Bi2Cs4O5 in Cm
functional: optB88-vdW
formation energy: -1.58 eV per atom

RhAuGeSeS3 in C2/m
functional: HSE06 hybrid DFT
formation energy: -0.41 eV per atom

Sc4PdCu2Ga in R-3m
functional: DFT (PBEsol)
formation energy: -0.54 eV per atom

PtBa in P6_3/mmc
functional: SCAN+rVV10
formation energy: -0.93 eV per atom

Hf3Cu4SiGe in P-6
functional: r2SCAN meta-GGA
formation energy: -0.50 eV per atom

Tl2HgSnTe4 in I-42m
functional: PET-OMAD-S (machine-learned potential)
formation energy: -0.21 eV per atom

CuHgSI in Pna21
functional: r2SCAN+SOC
remark: doubtful: it includes the strain energy of another functional's geometry
formation energy: -0.36 eV per atom

La5SiTe4 in I4/m
functional: HSE06 hybrid DFT
remark: doubtful: it includes the strain energy of another functional's geometry
formation energy: -1.68 eV per atom

YLaNa2TeS3 in Pm
functional: DFT (PBEsol)
formation energy: -1.69 eV per atom

TaCuAgLiTe4 in P222
functional: MS1
formation energy: -0.41 eV per atom

La3IrIn3Sn2 in P-62m
functional: r2SCAN meta-GGA
formation energy: -0.81 eV per atom

KGaPo2 in I4/mcm
functional: WC
remark: doubtful: it includes the strain energy of another functional's geometry
formation energy: -0.51 eV per atom

AlPtCoIr in P4mm
functional: r2SCAN meta-GGA
formation energy: -0.52 eV per atom

Hf2Zr3Se7Te3 in Cm
functional: DFT-LDA
remark: doubtful: it includes the strain energy of another functional's geometry
formation energy: -1.17 eV per atom

Bi3Mg4Rb4As in I4mm
functional: optB88-vdW
remark: doubtful: it includes the strain energy of another functional's geometry
formation energy: -0.65 eV per atom

W2Cr3 in C2/m
functional: r2SCAN meta-GGA
formation energy: 0.25 eV per atom